Computed values

## gaseous PH(NEtMe)2, name: bis(ethylmethylamino)phosphine
binary-encounter-Bethe (BEB) theory on G0W0 levels//ωB97X-D3(BJ) results
remark: this method missed its lab check
peak total electron-impact ionization cross section: 27.1 Å²